Q: What does r²SCAN give for Sn substituting for Ti in Ba3ScTi2O9 [P-3m1] (1 in 4) (remark: doubtful)?
A: The energy of substitution is 4.74 eV.

Task: estimate the HISS result for monoclinic Ca4Cu3NiSi8 [C2/m].
Answer: near-Fermi-level density of states (DOS, window half-width ≈ 0.4 eV) 0.208 states/eV per atom and ΔE_mix vs. P63/mmc CaNiSi2 and P63/mmc CaCuSi2 -7.068 meV atom⁻¹

Q: What does HSE give for a (010) film of Hf4O (ca. 14 Å thick, outermost hafnium exchanged for tin)?
A: The work function φ is 4.36 eV.

Q: What does r²SCAN give for rhombohedral AuCrTe2 [R-3m]?
A: The atomic volume is 28.4 Å^3/atom.

Q: What does r²SCAN give for a neutral gallium vacancy (V_{Ga}) (site 2 of 3) in orthorhombic Ca5Ga3 [Fmmm] (32-atom simulation cell, Ga-rich chemical potentials)?
A: The formation energy E_f is 1.36 eV.

Q: What does LDA give for cubic NbPtNi4 [F-43m]?
A: The near-Fermi-level density of states (DOS, window half-width ≈ 0.4 eV) is 0.904 states/eV per atom.

Q: What does MACE-MPA-0 (machine-learned potential) give for hexagonal Ba4GaGe7 [P-6m2]?
A: The formation energy is -0.50 eV atom⁻¹.

Task: estimate the HISS result for the (1 1 0) surface of triclinic K2MnHgCl6 [P-1] (7.2 Å thick) (remark: not the ground state; doubtful: the cells may differ in a second way, such as a distortion that only some of them made, so their differences needn't come from the stated change).
Answer: calculated VBM–CBM gap 4.87 eV

Task: estimate the GGA-PBEsol result for the (100) surface of LaRu2SiAs [I4mm] (6.3 Å film).
Answer: specific surface energy 2.01 J m-2

Task: estimate the GGA-PBEsol result for the (1 0 0) surface of monoclinic Mg2V3O8 [C2/m] (9.8 Å thick).
Answer: ionisation energy 3.12 eV

Q: What does r²SCAN give for the (010) surface of Ge9C [Cm] (5.8 Å film)?
A: The specific surface energy is 1.05 J m-2.

Q: What does HSE give for the (0001) surface of trigonal Pu2TaRh9 [P-3m1] (20.4 Å thick)?
A: The near-Fermi-level density of states (DOS, window half-width ≈ 0.2 eV) is 1.004 states/eV per atom.

Q: What does r²SCAN give for Sn substituting for Fe in hcp Fe [P63/mmc] (1 in 36)?
A: The near-Fermi-level density of states (DOS, window half-width ≈ 0.4 eV) is 0.936 states/eV per atom, the electron spin polarization in an energy window around EF is -69.07 %, the total spin moment ms of the cell is 97.46 Bohr magnetons and the largest local magnetic moment (spin contribution) is 2.966 Bohr magnetons.

Q: What does r²SCAN give for the (1 0 0) surface of orthorhombic Ti2NbVO8 [Imm2] (9.8 Å thick)?
A: The work function φ is 4.87 eV.

Q: What does HSE give for a silicon-for-aluminum substitution (Si_{Al}) (site 2 of 6) in trigonal AgCu3Al6 [P3m1] (1 in every 18 substituted)?
A: The near-Fermi-level density of states (DOS, window half-width ≈ 0.4 eV) is 0.243 states/eV per atom.

Task: estimate the r²SCAN result for monoclinic Ru4Bi7Pb [Cm].
Answer: near-Fermi-level density of states (DOS, window half-width ≈ 0.4 eV) 0.515 states/eV per atom, modulus of rigidity (Hill average) 50.98 GPa, VRH Young's modulus 130.4 GPa, VRH Poisson's ratio 0.279, vL (polycrystal) 3.738 km s⁻¹ and isotropic aggregate VS 2.071 km s⁻¹

Q: What does OFR2 give for a neutral gallium vacancy (V_{Ga}) (site 1 of 2) in orthorhombic ordered In0.6Ga0.4As0.4Sb0.6 [Imm2] (30-atom supercell, elemental reference states) (remark: doubtful: it includes the strain energy of another functional's geometry)?
A: The formation energy E_f is 2.73 eV.

Q: What does GGA-PBEsol give for tetragonal BaZnAl3 [I-4m2]?
A: The near-Fermi-level density of states (DOS, window half-width ≈ 0.2 eV) is 0.344 states/eV per atom, the modulus of rigidity (Hill average) is 34.27 GPa, the VRH Young's modulus is 85.15 GPa, the stiffness matrix element C11 is 96.68 GPa, the stiffness matrix element C12 is 17.89 GPa and the stiffness matrix element C13 is 44.65 GPa.

Task: estimate the GGA-PBEsol result for As substituting for Zn in ZnN6 [C2] (1 in 4).
Answer: unit-cell parameter a 11.05 Å, lattice parameter b 5.802 Å, c-axis lattice parameter 7.940 Å, average bond length at the dopant site (4 nearest neighbors) 2.258 Å and relative change in volume per atom 5.408 %

Task: estimate the r²SCAN result for trigonal Bi3SbSi6S18 [P3].
Answer: effective mass of electrons 0.88 m_0

Task: estimate the r²SCAN result for a tellurium-for-sulfur substitution (Te_{S}) (site 1 of 2) in tetragonal Sc4SiS3 [I4/mmm] (1 in every 12 substituted).
Answer: energy of substitution 2.29 eV

Q: What does PBEsol+D3(BJ) give for a neutral H vacancy (site 2 of 2) in Cs5H4Br [C2/m] (30-atom cell)?
A: The total spin moment ms of the cell is 0.995 Bohr magnetons and the largest local magnetic moment (spin contribution) is 0.143 Bohr magnetons.

Q: What does GGA-PBEsol give for a neutral chromium vacancy (Vac_{Cr}) (next to 8 Cr) in orthorhombic VCr5 [Cmmm] (supercell of 24 atoms)?
A: The near-Fermi-level density of states (DOS, window half-width ≈ 0.4 eV) is 0.784 states/eV per atom.

Q: What does GGA-PBEsol give for a neutral yttrium vacancy (V_{Y}) in monoclinic Y2Sc4InN7 [C2/m] (42-atom supercell, elemental reference states)?
A: The formation energy E_f is 8.87 eV.

Q: What does HSE give for the (1 0 1) surface of tetragonal Rb2NiBr4Cl2 [I4/mmm] (11.6 Å thick) (remark: doubtful: this k-mesh is coarse for a metal)?
A: The electron affinity is 5.57 eV.

Q: What does HISS give for a (0001) film of Ti4In3 (film thickness ca. 12 Å, {0001} surface in the underlying hexagonal setting)?
A: The near-Fermi-level density of states (DOS, window half-width ≈ 0.2 eV) is 0.498 states/eV per atom.

Q: What does r²SCAN give for the (1 0 0) surface of tetragonal Sr2MnTeO6 [I4/m] (8.4 Å thick) (remark: not the ground state)?
A: The work function φ is 5.11 eV.

Task: estimate the LDA result for Fe3Ni2 [Pmna].
Answer: near-Fermi-level density of states (DOS, window half-width ≈ 0.2 eV) 1.175 states/eV per atom, electron spin polarization in an energy window around EF -22.86 % and largest local magnetic moment (spin contribution) 2.368 Bohr magnetons
Experimentally, Fe0.6Ni0.4 (alloy, Fm-3m) has an ordered moment of 2.44 μB (polycrystal, for Fe, 298 K, disordered, neutron scattering).

Task: estimate the HISS result for tetragonal Y2PtGa8 [P4/mmm].
Answer: near-Fermi-level density of states (DOS, window half-width ≈ 0.4 eV) 0.271 states/eV per atom

Task: estimate the N12-SX result for the (0 0 1) surface of triclinic RuAs3 [P-1] (19.3 Å thick).
Answer: work function φ 4.66 eV

Task: estimate the HLE16 result for monoclinic In5Al2NP6 [Cm] (remark: doubtful).
Answer: one-third of the trace of the high-frequency dielectric tensor 8.191 and directionally averaged long-wavelength refractive index 2.862

Task: estimate the r²SCAN result for the (0 1 0) surface of triclinic Ta3W2Mo2 [P-1] (17.9 Å thick).
Answer: near-Fermi-level density of states (DOS, window half-width ≈ 0.2 eV) 0.665 states/eV per atom